First-principles data

| compound | symmetry | system | theory | remark | result |
|---|---|---|---|---|---|
| IrFr4O4 | C2/m | neutral Vac_Ir defect, 36-atom supercell, referenced to the pure elements | r2SCAN meta-GGA | not the ground state; doubtful | defect formation enthalpy ΔHf 6.25 eV |
| IrZr3N | Cmcm | neutral Vac_Zr defect (14-fold site), 30-atom supercell, referenced to the pure elements | HSE06 hybrid DFT | doubtful: it includes the strain energy of another functional's geometry | defect formation enthalpy ΔHf 4.59 eV |
| Ga3In3PAs5 | Pm | Ge_In defect (next to 2 As and 2 P), 1 out of 6 | r2SCAN meta-GGA | - | lattice parameter a 5.840 Å; unit-cell parameter b 4.133 Å; length of lattice vector c 12.38 Å; doped-site bond distance d_avg, averaged over the 4 nearest neighbours 2.492 Å; relative change in volume per atom -0.548 % |
| SnGe5S6 | - | two-dimensional crystal | MACE-MPA-0 (machine-learned potential) | - | E_mix (reference: GeS and SnS sheets of the same type) 0.204 meV/atom |
| V2TaZrGe2 | P4mm | Hf_Zr defect, 1 out of 4 | MACE-MPA-0 (machine-learned potential) | - | energy of substitution 0.16 eV |
| Zn2SeTe | Cm | (0 1 0) slab, slab thickness = 8.3 Å | r2SCAN meta-GGA | - | CBM depth below vacuum 3.34 eV |
| Sn2Ti | Fddd | (0 1 0) slab, slab thickness = 7.3 Å | PET-OMAD-S (machine-learned potential) | - | surface energy γ 1.06 J m-2 |
| W6Ag | C2/m | (001) surface, 10.5 Å film | DFT (PBEsol) | - | electronic density of states near the Fermi level (within about 0.2 eV) 0.964 states/eV per atom |